Simulation summary

With HISS, we obtain for N-on-O substitutional defect near the amorphous HfO2/amorphous InGa3Zn2O8 heterointerface (2.3 Å into the amorphous InGa3Zn2O8 from interface 1, at a site bonded to 2 Ga + 1 In, Fermi level at the VBM of amorphous InGa3Zn2O8, against N2 molecules and O2 molecules) (remark: one site in one model; includes a wider rearrangement of the stack; not converged with the cell's size; not checked against measurements) a ΔE_f, charge state +3 of -4.14 eV, a ΔE_f, charge state +2 of -1.22 eV, a ΔE_f, charge state +1 of 1.45 eV and a ΔE_f, charge state -1 of 7.62 eV.
Calculations on H interstitial near the SiO2–Si(110) interface (4.4 Å into amorphous SiO2 from interface 1, bonded to 1 O at charge +1 and to 1 Si at charge -1, E_F at the Si VBM, H2 molecule reference) with HSE06 (remark: one site in one model; its depth differs with its charge; not checked against measurements) yield a ΔE_f, charge state +1 of 0.73 eV.